crystal & symmetry & system & theory & ionization potential (IP) [eV] \\
\hline
MgCd2Zn3O6 & C2 & (100) surface, 5.1 Å film & r²SCAN & 5.69 \\